With ωB97X-D3(BJ), we obtain for gaseous Nb(NtBu)F2 (name: (tert-butylimido)difluoroniobium) a Hirshfeld charge on the Nb atom of 0.83 e, a Hirshfeld charge on the tert-butylimido ligand of -0.23 e, a Hirshfeld charge on each F atom of -0.30 e, a Hirshfeld spin population on the Nb atom of 0.99, a Hirshfeld spin population on the tert-butylimido ligand of -0.01 and a Hirshfeld spin population on each F atom of 0.01.